Computed values

Crystal & Space group & Case & Functional & Remark & Result \\
\hline
ordered LaIn0.5Ga0.5 & P4/mmm & zinc on the gallium site, 1 in 8 & r²SCAN+SOC & - & mean density of states in a window of roughly ±0.4 eV centred on EF 0.610 states/eV per atom \\
La2NiZnO6 & R-3 & (11-20) surface, 8.2 Å film & PBEsol & - & valence band maximum below the vacuum level 6.1 eV \\
Zn3HgSSe3 & Cm & - & HSE06 & - & computed lowest direct bandgap 1.540 eV \\
half-Heusler IrNbGe & F-43m & neutral germanium on the niobium site, 24-atom cell, from the pure elements & OFR2 & doubtful: it includes the strain energy of another functional's geometry & formation energy 2.2 eV \\
Cs3F2Cl & P-3m1 & - & HSE06 & - & enthalpy of formation -2.5 eV per atom \\
Au3RuIr4Ca4 & P2/m & - & PET-OMat-S (machine-learned potential) & - & B0 118 GPa \\
Cu3Y3Sb4 & I-43d & arsenic on the antimony site, 1 in 16 & MACE-MPA-0 (machine-learned potential) & - & energy of substitution -0.1 eV \\
Zr3VN4 & Pm-3m & - & RPA@PBEsol & not the ground state; doubtful: it includes the strain energy of another functional's geometry & enthalpy of formation -1.6 eV per atom \\
Mg3PtGa3Ge2 & P-62m & (10-10) surface, 17.5 Å film & PBEsol & - & mean density of states in a window of roughly ±0.2 eV centred on EF 0.310 states/eV per atom \\
NbCaB4 & - & film, in (11-20) orientation,, about 8 Å thick, with Sr for the outermost Ca & optB88-vdW & - & work function 3.2 eV \\
Mg2AgPd3Al4 & P1 & - & MACE-MPA-0 (machine-learned potential) & doubtful & E_mix (ref. MgAg2Al2 and MgPd2Al2, both C2/m) -2.218 meV per atom \\
AlAg(100) surface & P4/nmm & 8.6 Å film & PBEsol & - & computed Eg 0.0 eV \\
B2 WMo & Pm-3m & Nb substituting for W, 1 in 16 & PBEsol & doubtful & energy of substitution -0.5 eV \\
IrSrSi & P4/nmm & - & r2SCAN & - & mean density of states in a window of roughly ±0.4 eV centred on EF 0.452 states/eV per atom \\
barium zinc pyrophosphate & P-1 & gallium on the zinc site, 1 in 4 & r²SCAN+D3(BJ)-ATM & doubtful: it includes the strain energy of another functional's geometry & energy of substitution 1.7 eV \\
Ga2RhSc3(110) surface & P4/mmm & 9.3 Å film & PBEsol & - & mean density of states in a window of roughly ±0.2 eV centred on EF 0.744 states/eV per atom \\
Ni6RhW & I4/mmm & - & SevenNet-l3i5 (machine-learned potential) & without LO-TO splitting & top zone-centre optical mode 258 cm⁻¹ \\
AlB3PAs3 & Pm & - & r2SCAN & - & unit cell dimension a 5.791 Å; cell length b 3.460 Å; length of lattice vector c 6.135 Å; volumetric mass density 4.257 g/cm3; avg. NN distance rNN 2.102 Å; mean bond length at the As site for 4-fold coordination 2.187 Å \\
Cs2Rb2OBr2 & I4/mmm & neutral Li interstitial, 35-atom cell & HSE06 & - & computed width of the largest electronic gap close to EF 2.052 eV; computed energy separation between the highest filled and lowest empty states 0.000 eV \\
Sn2Hf3S7Se3 & P3m1 & antimony on the selenium site (site 3 of 3), 1 in 9 & r²SCAN+rVV10 & doubtful: it includes the strain energy of another functional's geometry & energy of substitution 1.9 eV \\
V5S8 & C2/m & - & PET-OMat-S (machine-learned potential) & - & enthalpy of formation -1.0 eV per atom \\
ZrHf3S4Se4 & P2/m & neutral selenium-site vacancy (next to 1 Hf and 2 Zr), 24-atom cell & r²SCAN+rVV10 & doubtful: the moment doesn't fit the electron count, so bands are partly filled on this k-mesh & net spin magnetization integrated over the cell 1.77 μB; maximum site-projected spin moment 0.288 μB \\
NiHg2TeO6 & R-3 & - & r2SCAN & not the ground state & maximum site-projected spin moment 1.706 μB \\
In8Au(101) surface & I4/mmm & 8.2 Å film & MS-B86bl & - & computed Eg 0.0 eV \\